Within DFT-r2SCAN, the complex formed by Zr substituting for Al and Ge substituting for Al (ZrAl–GeAl) in alpha-Al2O3 (charge state 0) (remark: such values missed their lab check, which had only other elements) is found to have an initial-state Al 2p core-level binding-energy shift relative to the perfect crystal, averaged over 2 atoms 2.9 Å from the defect center of -0.01 eV and an initial-state Al 2p core-level binding-energy shift relative to the perfect crystal, averaged over 3 atoms 3.1 Å from the defect center of -0.24 eV.